Calculated properties

- Ni2CoPd (P4/mmm): DFT (PBE) mean atomic volume 12 Å^3/atom
- Ga3AlP4 (P-4m2): GFN1-xTB (tight binding) mean atomic volume 22 Å^3/atom
- Co4NiSi10 (R-3m): MACE-MPA-0 (machine-learned potential) mean atomic volume 13 Å^3/atom
- TiCoSi (P-62m), +0.75% [0001] uniaxial strain: DFT (PBEsol) mean atomic volume 13 Å^3/atom
- KLaHf2Se6 (P4/mmm): r2SCAN meta-GGA mean atomic volume 28 Å^3/atom
- Sn2GePb5 (P3m1): r2SCAN+rVV10 mean atomic volume 37 Å^3/atom
- HfMoCSi (R3m): DFT (PBEsol) mean atomic volume 14 Å^3/atom
- Fe2RuPd2Ni3 (Pmm2), -0.75% biaxial strain in the (010) plane: DFT (PBE) mean atomic volume 13 Å^3/atom